compound, system, functional, remark, result
"OH-terminated a-SiO₂, reconstructed, then dosed with HF at 4.1 nm⁻²", "recoil ejection of H2O from the surface, kick along the outward normal to the group H2O as a whole, which has no covalent bonds to the surface and whose H is outermost, 1.45 nm² cell at 0 K, one trajectory after a recoil of 1.048 eV", r2SCAN molecular dynamics, "may be off, as the trajectory didn't conserve energy well; a learned potential made the glass", greatest atomic displacement in the substrate at the instant the recoiling H₂O escapes 1.40 Å
hydroxylated monoclinic HfO₂(1̄11) with terminal and bridging OH densities of 2.3 and 2.3 nm⁻² respectively, "band of the bend of OH bonded to two Hf (the lower in wavenumber of 2 such; 3 modes per cell) at the reacting site before the step O-H* + TiCl4 → O-TiCl3* + HCl, 1.3 nm² cell", DFT-PBEsol, not checked against measurements, IR band intensity per simulation cell (electric field along the surface normal) 62 km/mol